Calculated properties

According to r2SCAN+rVV10, Ba3B2Se6 (space group C2/m) has an electron effective mass m* of 1.10 mₑ.
At the DFT-r2SCAN level, NaEuGdH6 (space group P3) shows an electron effective mass m* of 0.92 mₑ.